DFT results

| Formula | Case | Method | Remark | Reaction energy (negative = exothermic) [eV] |
|---|---|---|---|---|
| As dangling bond backed by one As atom, one Ga atom and one In atom near the Al₂O₃ interface with the As-terminated (001) face of In₀.₅Ga₀.₅As | 1.4 Å into the In0.5Ga0.5As from interface 2, the lower As-terminated (001) face of In0.5Ga0.5As against Al2O3, total charge 0, reaction: As-H + H2O → As-OH + H2 | HSE06 | one path at one site in one model; an end point may not be fully relaxed; may include a change elsewhere in the stack; the path dips below its start; not checked against measurements | 1.30 |
| regular Si-O bond near the interface of SiO₂ on Si(001) | 0.7 Å into the amorphous SiO2 from interface 1, total charge 0, reaction: among the atoms of Si-O + HF, a step that breaks F-H and forms Si-F and O-H | RPBE | one path at one site in one model; the reactants have a lower arrangement; not checked against measurements | 0.41 |
| an O vacancy near the interface of SiO2 on Si0.75Ge0.25(001) strained to Si | 0.9 Å into the Si0.75Ge0.25 from interface 1, total charge 0, reaction: Si-Si + HCl → Si-Cl + H-Si | HSE06 | one path at one site in one model; not checked against measurements | -1.14 |
| a Ge dangling bond (backed by three Ge) near the interface of Al2O3 on Ge(001) | 0.7 Å into the Ge from interface 1, the upper (001) face of Ge against Al2O3, total charge 0, reaction: Ge-H + H′2 → Ge-H′ + HH′ | HSE06 | one path at one site in one model; an end point may not be fully relaxed; the path dips below its start; not checked against measurements | 0.00 |
| near-interface Ga dangling bond with three N back-bonds at SiO₂ on both polar faces of Al₀.₂₅Ga₀.₇₅N | 0.6 Å into the Al0.25Ga0.75N from interface 1, the metal face, (0001), of Al0.25Ga0.75N against SiO2, total charge 0, reaction: among the atoms of Ga-H + H2O, a step that breaks Ga-H, Ga-O and O-H and forms Al-O, Ga-O and H-H | HSE06 | one path at one site in one model; may include a change elsewhere in the stack; not checked against measurements | 1.04 |
| regular silicon-oxygen bond near the interface of amorphous La₂O₃ on amorphous SiO₂ | 2.7 Å into the amorphous SiO2 from interface 1, total charge 0, reaction: among the atoms of Si-O + HF, a step that breaks La-F, La-O, La-O, La-O, La-F, O-Si and O-H and forms La-O, La-O, La-O, La-O, La-H, O-H and Si-F | r2SCAN+rVV10 | one path at one site in one model; may include a change elsewhere in the stack; not checked against measurements | 0.61 |
| regular Si-O bond in the near-interface region of SiO₂ on the polar surfaces of the 4H polytype of SiC | 1.7 Å into the amorphous SiO2 from interface 1, the Si face, (0001), of 4H-SiC against SiO2, total charge 0, reaction: among the atoms of Si-O + HF, a step that breaks F-H and forms Si-F and O-H | r2SCAN+rVV10 | one path at one site in one model; not checked against measurements | 0.90 |
| regular Si-O bond near the interface of Si₄O₅N₂ on Si(001) | 1.4 Å into the amorphous Si4O5N2 from interface 1, total charge 0, reaction: among the atoms of Si-O + HF, a step that breaks F-H and forms Si-F and O-H | HSE06 | one path at one site in one model; not checked against measurements | 0.59 |
| O vacancy near the interface of the (001) face of monoclinic HfO₂ on amorphous SiO₂ | 0.5 Å into the monoclinic HfO2 from interface 2, total charge +2, reaction: H in the O vacancy + H on a nearby anion → the vacancy + H2 | r²SCAN | one path at one site in one model; an end point may not be fully relaxed; the path dips below its start; not checked against measurements | -0.58 |